First-principles data

formula	space group	system	functional	remark	result
elemental silicon	#227	Zn_i at the 30° Shockley partial, Burgers vector 1/6⟨112⟩, line along ⟨110⟩, glide plane (111), core structure: glide set, with its core atoms paired along the line, one defect per 15.4 Å of line	dielectric-dependent r2SCAN hybrid on r2SCAN geometries	the same calculation in r2SCAN missed its lab check	binding energy to the dislocation (positive = attractive) for a mid-gap Fermi level, charge state 0 at the core and +1 in the bulk 1.29 eV
molybdenum	#229	He_i at the 71° mixed 1/2⟨111⟩ dislocation, Burgers vector 1/2⟨111⟩, line along ⟨111⟩, glide plane (110), one defect per 8.1 Å of line	RPBE on PBEsol geometries	the same calculation in r2SCAN missed its lab check in other metals	dislocation binding energy E<sub>b</sub> (E<sub>b</sub> > 0 means attraction) 2.21 eV
carborundum	#186	H interstitial at the C-core 90° basal Shockley partial dislocation, 4H polytype, Burgers vector 1/3⟨1-100⟩, line along ⟨11-20⟩, glide plane (0001), core structure: glide set, with the single-period reconstruction, one defect per 12.3 Å of line	HSE06 on r2SCAN geometries	the same calculation in r2SCAN missed its lab check in Si; the clean core has a lower form, which was corrected for	E<sub>b</sub> to the dislocation (E<sub>b</sub> > 0 attractive), E<sub>F</sub> − E<sub>VBM</sub> = 0.51 eV 0.86 eV; E<sub>b</sub> to the dislocation (E<sub>b</sub> > 0 attractive), E<sub>F</sub> − E<sub>VBM</sub> = 2.61 eV 1.87 eV
germanium	#227	substitutional Sn on the Ge site at a perfect screw dislocation, Burgers vector 1/2⟨110⟩, line along ⟨110⟩, core structure: glide set, reconstructed with a double period, one defect per 16.1 Å of line	r²SCAN	this method missed its lab check in Si; the clean dislocation would itself be charged	binding energy to the dislocation in charge state 0 (positive = attractive) 0.21 eV